Calculated properties

According to DFT (r2SCAN), La impurity in TiSi2 (#70) (chemical potentials bounded by the elemental phases or spontaneous vacancy formation, competing compounds not considered) (remark: this method missed its lab check; may not be converged with the cell's size; this route is in doubt) has an equilibrium Ea for Si-vacancy-assisted diffusion from the ground-state site, Ti-rich of 1.88 eV and an equilibrium activation energy Q for diffusion via Si vacancies in the Si-rich limit, measured from its lowest-energy site of 2.83 eV.